Relaxed structures from a DFT study of O on Sb's site at the Ga core of the 30° Shockley partial in GaSb (F-43m)

They can include metastable forms and reference structures, such as a clean host or a free molecule. Learned potentials proposed many of the starting structures, and made any amorphous part.

The defect in the perfect supercell (Ga288OSb287, net moment 1 μB), relaxed in r2SCAN:
576
Lattice="22.5373 -21.2484 0 22.5373 21.2484 0 0 0 17.3492" pbc="T T T"
Sb 17.528 -15.057 -0.001
Ga 20.032 -14.168 -0.001
Sb 12.521 -11.511 0
Sb 20.035 -11.511 0.001
Ga 15.026 -10.624 0
Ga 22.54 -10.625 0.002
Sb 15.025 -7.967 0.001
Sb 22.546 -7.969 0.004
Sb 30.054 -7.949 0.041
Ga 10.015 -7.081 0
Ga 17.53 -7.08 0.002
Ga 25.054 -7.085 0.007
Sb 10.014 -4.423 -0.001
Sb 17.528 -4.423 0.002
Sb 25.044 -4.429 0.009
Sb 32.536 -4.444 0.039
Ga 12.519 -3.536 0
Ga 20.034 -3.541 0.004
Ga 27.55 -3.547 0.01
Sb 12.518 -0.878 -0.001
Sb 20.033 -0.885 0.001
Sb 27.547 -0.891 0.009
Ga 15.021 0.012 -0.001
Ga 22.538 -0.001 0.005
Ga 30.055 -0.016 0.006
Sb 30.053 2.643 0.004
Sb 22.538 2.655 0
Ga 25.043 3.539 0.003
Ga 32.555 3.535 0.001
Sb 32.555 6.192 0
Ga 27.548 7.078 0
Ga 35.059 7.08 0
Ga 30.05 10.623 -0.001
Ga 33.804 -10.592 2.141
Ga 36.278 -7.095 2.141
Ga 13.757 3.595 2.14
Sb 13.745 6.268 2.115
Sb 16.27 9.743 2.148
Sb 18.706 13.281 2.115
Ga 21.23 14.161 2.139
Ga 21.283 -17.708 2.167
Sb 21.288 -15.051 2.167
Sb 28.798 -15.043 2.167
Ga 16.277 -14.168 2.168
Ga 23.793 -14.164 2.167
Sb 16.278 -11.511 2.169
Sb 23.797 -11.508 2.169
Sb 31.304 -11.493 2.161
Ga 11.27 -10.624 2.168
Ga 18.783 -10.624 2.17
Ga 26.303 -10.621 2.167
Sb 11.268 -7.967 2.169
Sb 18.785 -7.966 2.172
Sb 26.291 -7.967 2.186
Sb 33.774 -7.948 2.193
Ga 13.774 -7.08 2.171
Ga 21.291 -7.083 2.174
Ga 28.793 -7.072 2.209
Sb 6.257 -4.423 2.166
Sb 13.771 -4.423 2.169
Sb 21.287 -4.427 2.174
Sb 28.789 -4.422 2.192
Sb 36.295 -4.438 2.16
Ga 8.761 -3.534 2.166
Ga 16.276 -3.536 2.171
Ga 23.792 -3.544 2.178
Ga 31.29 -3.545 2.207
Ga 38.795 -3.548 2.166
Sb 1.243 -0.888 2.164
Sb 8.762 -0.875 2.165
Sb 16.275 -0.879 2.166
Sb 23.791 -0.888 2.175
Sb 31.3 -0.887 2.185
Sb 38.807 -0.892 2.166
Ga 3.749 0.002 2.166
Ga 11.266 0.016 2.163
Ga 18.782 0.002 2.169
Ga 26.296 -0.004 2.177
Ga 33.806 -0.014 2.167
Ga 41.31 -0.005 2.167
Sb 33.807 2.645 2.168
Sb 3.754 2.658 2.166
Sb 11.265 2.676 2.16
Sb 18.781 2.658 2.163
Sb 26.295 2.652 2.173
Sb 41.316 2.652 2.167
Ga 6.258 3.55 2.167
Ga 21.287 3.54 2.168
Ga 28.801 3.533 2.173
Ga 36.31 3.534 2.167
Sb 21.286 6.196 2.162
Sb 28.8 6.191 2.169
Sb 36.311 6.192 2.167
Ga 8.761 7.103 2.167
Ga 16.268 7.091 2.151
Ga 23.791 7.081 2.166
Ga 31.304 7.079 2.169
Sb 23.788 9.737 2.161
Sb 31.303 9.736 2.168
Ga 18.77 10.629 2.15
Ga 26.294 10.62 2.166
Sb 26.288 13.278 2.163
Ga 28.793 14.167 2.166
Sb 21.266 16.817 2.159
Ga 23.775 17.703 2.162
Sb 22.535 -18.593 4.336
Ga 25.039 -17.706 4.336
Sb 17.531 -15.052 4.337
Sb 25.041 -15.05 4.337
Ga 20.035 -14.165 4.337
Ga 27.545 -14.163 4.337
Sb 12.523 -11.511 4.337
Sb 20.037 -11.509 4.339
Sb 27.547 -11.508 4.34
Ga 15.027 -10.623 4.338
Ga 22.544 -10.625 4.34
Ga 30.051 -10.622 4.337
Sb 15.03 -7.966 4.34
Sb 22.538 -7.969 4.348
Ga 10.012 -7.08 4.337
Ga 17.537 -7.079 4.344
Sb 10.012 -4.422 4.336
Sb 17.529 -4.421 4.341
Sb 40.057 -4.43 4.33
Ga 4.999 -3.541 4.333
Ga 12.517 -3.534 4.336
Ga 20.037 -3.542 4.344
Ga 35.056 -3.546 4.335
Sb 5.002 -0.884 4.334
Sb 12.516 -0.875 4.333
Sb 20.035 -0.886 4.34
Sb 35.057 -0.891 4.339
Sb 42.565 -0.887 4.335
Ga 7.507 0.004 4.335
Ga 15.017 0.022 4.325
Ga 22.541 -0.003 4.345
Ga 37.56 -0.003 4.336
Ga 45.069 -0.001 4.335
Sb 7.509 2.66 4.335
Sb 15.012 2.684 4.311
Sb 22.539 2.653 4.338
Sb 30.052 2.653 4.347
Sb 37.562 2.653 4.337
Ga 17.525 3.546 4.328
Ga 25.045 3.537 4.342
Ga 32.558 3.534 4.339
Ga 40.066 3.54 4.336
Ga 10.012 3.551 4.333
Sb 10.014 6.206 4.33
Sb 17.523 6.2 4.319
Sb 25.043 6.193 4.337
Sb 32.557 6.192 4.338
Ga 12.516 7.096 4.319
Ga 20.028 7.086 4.324
Ga 27.549 7.073 4.341
Ga 35.06 7.08 4.337
Sb 12.517 9.748 4.304
Sb 20.029 9.742 4.318
Sb 27.547 9.732 4.336
Ga 15.021 10.626 4.317
Ga 22.532 10.625 4.326
Ga 30.049 10.622 4.336
Sb 15.014 13.279 4.303
Sb 22.508 13.28 4.31
Sb 30.044 13.28 4.336
Ga 17.515 14.163 4.319
Ga 25.019 14.164 4.323
Sb 25.031 16.82 4.331
Ga 20.023 17.705 4.332
Sb 30.044 -7.967 4.37
Ga 25.041 -7.083 4.357
Ga 32.539 -7.074 4.381
Sb 25.04 -4.428 4.352
Sb 32.55 -4.424 4.369
Ga 27.541 -3.539 4.361
Sb 27.546 -0.885 4.351
Ga 30.05 -0.002 4.355
Ga 21.284 -17.706 6.505
Sb 21.286 -15.05 6.507
Sb 28.797 -15.048 6.505
Ga 16.28 -14.166 6.507
Ga 23.791 -14.164 6.507
Sb 16.281 -11.509 6.507
Sb 23.794 -11.509 6.51
Sb 31.303 -11.508 6.503
Ga 11.269 -10.625 6.506
Ga 18.786 -10.622 6.509
Ga 26.299 -10.624 6.512
Sb 11.266 -7.967 6.505
Sb 18.792 -7.965 6.516
Sb 26.298 -7.969 6.527
Sb 33.808 -7.971 6.542
Ga 13.772 -7.079 6.507
Ga 21.302 -7.083 6.526
Ga 28.799 -7.083 6.541
Ga 36.307 -7.085 6.477
Sb 6.251 -4.426 6.503
Sb 13.769 -4.42 6.506
Sb 21.289 -4.427 6.517
Sb 28.8 -4.429 6.527
Sb 36.309 -4.43 6.503
Ga 8.757 -3.539 6.504
Ga 16.272 -3.528 6.506
Ga 23.795 -3.545 6.524
Ga 31.302 -3.544 6.541
Ga 38.811 -3.544 6.501
Sb 1.248 -0.886 6.504
Sb 8.758 -0.883 6.504
Sb 16.268 -0.868 6.5
Sb 23.793 -0.889 6.517
Sb 31.304 -0.891 6.526
Sb 38.812 -0.888 6.504
Ga 3.752 0.001 6.504
Ga 11.263 0.006 6.503
Ga 18.779 0.002 6.505
Ga 26.299 -0.006 6.524
Ga 33.809 -0.007 6.511
Ga 41.315 -0.001 6.504
Sb 33.808 2.65 6.509
Sb 3.754 2.657 6.505
Sb 11.264 2.662 6.501
Sb 18.777 2.657 6.498
Sb 26.297 2.651 6.515
Sb 41.318 2.655 6.505
Ga 6.257 3.545 6.504
Ga 13.77 3.546 6.494
Ga 21.283 3.543 6.503
Ga 28.805 3.524 6.524
Ga 36.312 3.539 6.507
Sb 13.772 6.199 6.484
Sb 21.281 6.199 6.496
Sb 28.802 6.185 6.513
Sb 36.313 6.195 6.507
Ga 8.764 7.086 6.501
Ga 16.277 7.081 6.49
Ga 23.787 7.082 6.502
Ga 31.304 7.077 6.507
Sb 16.281 9.735 6.48
Sb 23.787 9.739 6.496
Sb 31.302 9.735 6.505
Ga 11.268 10.626 6.478
Ga 18.783 10.623 6.489
Ga 26.292 10.623 6.501
Sb 18.78 13.278 6.483
Sb 26.274 13.279 6.497
Ga 21.281 14.164 6.493
Ga 28.783 14.165 6.501
Sb 21.279 16.82 6.5
Ga 23.782 17.706 6.502
Sb 12.532 9.726 8.629
Ga 15.033 10.618 8.647
Sb 15.041 13.272 8.628
Sb 22.536 -18.592 8.674
Ga 25.04 -17.705 8.675
Sb 17.532 -15.051 8.676
Sb 25.043 -15.05 8.675
Ga 20.037 -14.164 8.677
Ga 27.547 -14.163 8.675
Sb 12.521 -11.512 8.675
Sb 20.039 -11.507 8.678
Sb 27.552 -11.508 8.679
Ga 15.026 -10.624 8.675
Ga 22.545 -10.622 8.681
Ga 30.059 -10.629 8.681
Sb 15.024 -7.966 8.676
Sb 22.568 -7.966 8.697
Sb 30.062 -7.974 8.707
Ga 10.01 -7.081 8.673
Ga 17.529 -7.077 8.678
Ga 25.086 -7.087 8.719
Ga 32.557 -7.086 8.724
Sb 10.011 -4.423 8.674
Sb 17.525 -4.419 8.675
Sb 25.053 -4.431 8.696
Sb 32.563 -4.438 8.707
Sb 40.063 -4.429 8.668
Ga 27.56 -3.553 8.703
Ga 35.066 -3.551 8.68
Ga 5 -3.541 8.674
Ga 12.515 -3.535 8.675
Ga 20.032 -3.539 8.681
Sb 5.002 -0.884 8.674
Sb 12.515 -0.877 8.674
Sb 20.03 -0.883 8.676
Sb 27.554 -0.897 8.695
Sb 35.06 -0.894 8.679
Sb 42.568 -0.886 8.672
Ga -0.004 0 8.673
Ga 7.507 0.003 8.674
Ga 15.018 0.013 8.675
Ga 22.536 0 8.68
Ga 30.068 -0.043 8.718
Ga 37.562 -0.004 8.675
Sb 30.059 2.625 8.696
Sb 7.509 2.659 8.673
Sb 15.017 2.671 8.672
Sb 22.535 2.657 8.674
Sb 37.563 2.652 8.675
Ga 10.013 3.546 8.671
Ga 17.527 3.54 8.667
Ga 25.041 3.54 8.679
Ga 32.555 3.532 8.68
Ga 40.067 3.541 8.675
Sb 10.016 6.2 8.669
Sb 17.53 6.193 8.658
Sb 25.04 6.197 8.672
Sb 32.555 6.19 8.677
Ga 12.523 7.077 8.655
Ga 20.033 7.082 8.666
Ga 27.546 7.08 8.676
Ga 35.059 7.078 8.676
Sb 20.038 9.738 8.658
Sb 27.544 9.737 8.672
Ga 22.539 10.624 8.666
Ga 30.048 10.623 8.673
Sb 22.521 13.28 8.671
Sb 30.041 13.281 8.671
Ga 17.536 14.164 8.654
Ga 25.028 14.164 8.673
Sb 25.032 16.821 8.673
Ga 20.028 17.706 8.67
Ga 21.285 -17.706 10.844
Sb 21.291 -15.049 10.845
Sb 28.801 -15.045 10.843
Ga 16.277 -14.169 10.844
Ga 23.797 -14.161 10.847
Sb 16.278 -11.511 10.844
Sb 23.8 -11.505 10.849
Sb 31.314 -11.501 10.848
Ga 11.268 -10.624 10.843
Ga 18.782 -10.623 10.845
Sb 11.264 -7.967 10.842
Sb 18.784 -7.965 10.847
Ga 13.77 -7.08 10.844
Ga 36.334 -7.102 10.792
Sb 6.255 -4.424 10.842
Sb 13.769 -4.423 10.844
Sb 21.287 -4.427 10.85
Sb 36.307 -4.443 10.847
Ga 8.76 -3.535 10.844
Ga 16.273 -3.534 10.845
Ga 38.804 -3.549 10.835
Sb 1.245 -0.886 10.844
Sb 8.761 -0.878 10.844
Sb 16.272 -0.877 10.843
Sb 23.789 -0.886 10.85
Sb 38.811 -0.893 10.842
Ga 3.75 0.002 10.843
Ga 11.264 0.012 10.844
Ga 18.779 0.003 10.844
Ga 41.314 -0.004 10.841
Sb 33.805 2.641 10.847
Sb 3.755 2.659 10.844
Sb 11.265 2.671 10.844
Sb 18.779 2.658 10.839
Sb 26.294 2.652 10.848
Sb 41.319 2.653 10.844
Ga 6.259 3.548 10.842
Ga 21.284 3.542 10.842
Ga 36.309 3.53 10.846
Ga 13.766 3.565 10.844
Sb 13.766 6.227 10.842
Sb 21.285 6.197 10.837
Sb 28.799 6.191 10.844
Sb 36.31 6.189 10.845
Ga 8.767 7.095 10.836
Ga 16.281 7.075 10.827
Ga 23.789 7.083 10.841
Ga 31.302 7.079 10.844
Sb 16.297 9.725 10.804
Sb 23.788 9.739 10.838
Sb 31.301 9.737 10.842
Ga 11.294 10.607 10.792
Ga 18.791 10.623 10.826
Ga 26.292 10.623 10.841
Sb 18.752 13.276 10.842
Sb 26.285 13.28 10.841
Ga 21.262 14.163 10.843
Ga 28.791 14.167 10.842
Sb 21.271 16.819 10.843
Ga 23.778 17.706 10.843
Ga 26.307 -10.619 10.851
Sb 26.37 -7.966 10.892
Sb 33.849 -7.999 10.876
Ga 21.291 -7.083 10.852
Ga 28.911 -7.092 10.933
Sb 28.818 -4.443 10.88
Ga 31.347 -3.648 10.932
Ga 23.792 -3.542 10.857
Sb 31.325 -0.961 10.891
Ga 26.295 -0.005 10.856
Ga 33.805 -0.017 10.851
Ga 28.801 3.533 10.85
Sb 22.536 -18.594 13.013
Ga 25.042 -17.703 13.013
Sb 17.529 -15.057 13.013
Sb 25.05 -15.047 13.015
Ga 20.033 -14.168 13.013
Ga 27.555 -14.157 13.015
Sb 12.521 -11.512 13.011
Sb 20.035 -11.51 13.014
Sb 27.556 -11.505 13.017
Ga 15.025 -10.624 13.012
Ga 22.541 -10.624 13.015
Ga 30.055 -10.616 13.024
Sb 15.024 -7.967 13.012
Sb 22.548 -7.969 13.019
Ga 10.013 -7.081 13.012
Ga 17.529 -7.08 13.015
Ga 25.057 -7.086 13.026
Sb 10.013 -4.423 13.011
Sb 17.527 -4.422 13.014
Sb 25.047 -4.43 13.024
Sb 40.042 -4.438 13.01
Ga 35.05 -3.553 13.022
Ga 5.003 -3.537 13.011
Ga 12.517 -3.536 13.012
Ga 20.033 -3.54 13.017
Ga 27.553 -3.549 13.037
Sb 5.007 -0.879 13.011
Sb 12.517 -0.878 13.011
Sb 20.032 -0.884 13.013
Sb 27.549 -0.892 13.024
Sb 35.056 -0.9 13.016
Sb 42.559 -0.893 13.012
Ga 7.51 0.012 13.013
Ga 15.02 0.013 13.012
Ga 22.537 0 13.017
Ga 30.057 -0.017 13.025
Ga 37.557 -0.017 13.014
Ga 45.066 -0.002 13.013
Sb 30.053 2.642 13.017
Sb 37.561 2.642 13.014
Sb 7.514 2.671 13.012
Sb 15.02 2.672 13.01
Sb 22.537 2.656 13.012
Ga 17.528 3.545 13.008
Ga 25.042 3.539 13.015
Ga 32.554 3.534 13.014
Ga 40.062 3.533 13.013
Ga 10.015 3.563 13.014
Sb 10.018 6.226 13.011
Sb 17.529 6.2 13.002
Sb 25.042 6.196 13.01
Sb 32.554 6.191 13.012
Ga 12.511 7.121 13.021
Ga 20.034 7.083 13.005
Ga 27.547 7.079 13.012
Ga 35.058 7.079 13.012
Sb 20.032 9.738 13.002
Sb 27.545 9.736 13.01
Sb 12.534 9.793 12.981
Ga 15.049 10.607 12.959
Ga 22.535 10.623 13.007
Ga 30.049 10.623 13.011
Sb 14.979 13.25 12.981
Sb 22.523 13.28 13.008
Sb 30.045 13.28 13.01
Ga 17.491 14.162 13.02
Ga 25.03 14.166 13.01
Sb 25.036 16.823 13.01
Ga 20.015 17.701 13.014
Sb 30.231 -7.98 13.122
Sb 32.623 -4.597 13.121
Ga 32.904 -7.332 13.295
O 34.138 -8.203 14.609
Ga 33.901 -10.149 15.012
Ga 35.895 -7.331 15.012
Ga 21.269 -17.724 15.18
Sb 21.28 -15.063 15.181
Sb 28.85 -14.981 15.18
Ga 16.277 -14.168 15.18
Ga 23.786 -14.171 15.181
Sb 16.278 -11.511 15.181
Sb 23.791 -11.513 15.183
Sb 31.419 -11.337 15.17
Ga 11.269 -10.625 15.18
Ga 18.782 -10.624 15.182
Ga 26.297 -10.624 15.184
Sb 11.267 -7.967 15.18
Sb 18.784 -7.967 15.183
Sb 26.315 -7.97 15.189
Ga 13.772 -7.08 15.181
Ga 21.291 -7.083 15.186
Ga 28.828 -7.097 15.206
Sb 36.187 -4.596 15.169
Sb 6.257 -4.424 15.179
Sb 13.771 -4.423 15.181
Sb 21.286 -4.427 15.185
Sb 28.809 -4.439 15.198
Ga 31.322 -3.571 15.206
Ga 38.722 -3.648 15.177
Ga 8.761 -3.536 15.18
Ga 16.274 -3.535 15.182
Ga 23.791 -3.543 15.19
Sb 38.766 -0.961 15.179
Sb 1.255 -0.876 15.179
Sb 8.762 -0.878 15.18
Sb 16.273 -0.877 15.18
Sb 23.79 -0.887 15.186
Sb 31.308 -0.911 15.188
Ga 3.763 0.021 15.179
Ga 11.266 0.01 15.18
Ga 18.78 0.002 15.182
Ga 26.295 -0.003 15.189
Ga 33.804 -0.011 15.183
Ga 41.277 -0.044 15.179
Sb 33.806 2.647 15.182
Sb 41.3 2.624 15.18
Sb 3.776 2.684 15.18
Sb 11.267 2.669 15.178
Sb 18.781 2.658 15.177
Sb 26.295 2.652 15.184
Ga 21.286 3.542 15.18
Ga 28.801 3.532 15.184
Ga 36.309 3.535 15.18
Ga 6.285 3.595 15.179
Ga 13.767 3.563 15.178
Sb 13.77 6.226 15.173
Sb 21.285 6.198 15.175
Sb 28.8 6.19 15.181
Sb 36.31 6.192 15.18
Ga 16.279 7.095 15.168
Ga 23.79 7.081 15.178
Ga 31.303 7.079 15.18
Ga 8.832 7.206 15.178
Sb 16.267 9.748 15.163
Sb 23.789 9.738 15.175
Sb 31.302 9.736 15.179
Ga 18.772 10.619 15.168
Ga 26.293 10.623 15.178
Sb 18.756 13.275 15.172
Sb 26.286 13.279 15.178
Ga 21.266 14.167 15.177
Ga 28.792 14.167 15.179
Sb 21.278 16.822 15.177
Ga 23.785 17.713 15.178
Sb 12.471 9.912 17.235
Sb 14.846 13.269 17.236
Sb 22.534 -18.595 17.347
Ga 25.041 -17.703 17.346
Sb 25.048 -15.047 17.347
Ga 27.553 -14.153 17.345
Sb 27.563 -11.5 17.346
Ga 30.064 -10.593 17.34
Ga 32.577 -7.105 17.319
Sb 40.032 -4.442 17.341
Ga 35.032 -3.57 17.339
Ga 5.004 -3.535 17.347
Sb 5.008 -0.877 17.347
Sb 35.054 -0.91 17.345
Sb 42.555 -0.896 17.345
Ga 7.511 0.015 17.346
Ga 37.552 -0.016 17.345
Ga 45.063 -0.004 17.345
Sb 37.559 2.642 17.346
Sb 7.516 2.676 17.346
Sb 15.021 2.672 17.343
Ga 17.529 3.547 17.343
Ga 40.061 3.533 17.347
Ga 10.018 3.57 17.34
Sb 10.018 6.236 17.342
Sb 17.527 6.202 17.337
Sb 25.043 6.195 17.347
Ga 20.033 7.084 17.343
Ga 12.485 7.206 17.283
Sb 20.029 9.739 17.337
Sb 27.547 9.735 17.347
Ga 15.012 10.633 17.339
Ga 22.533 10.623 17.342
Sb 22.523 13.279 17.341
Sb 30.047 13.28 17.347
Ga 17.402 14.158 17.283
Ga 25.031 14.166 17.346
Sb 25.036 16.823 17.346
Ga 20.009 17.696 17.339
